a stack of amorphous HfO2 between Ru(0001) electrodes; PBEsol (remark: one small model of the interface); interfacial electron transfer into the electrode per unit area (Bader charge analysis) -0.31 per nm²
a stack of amorphous Ta2O5 between TiN(001) electrodes; PBEsol (remark: one small model of the interface); interfacial electron transfer into the electrode per unit area (Bader charge analysis) -1.45 per nm²
a stack of amorphous HfO2 between TaN(001) electrodes; r²SCAN (remark: one small model of the interface); interfacial electron transfer into the electrode per unit area (Bader charge analysis) -1.08 per nm²
a stack of amorphous Al2O3 between W(110) electrodes with 6.2 more O per nm²; PBEsol (remark: one small model of the interface); interfacial electron transfer into the electrode per unit area (Bader charge analysis) -7.23 per nm²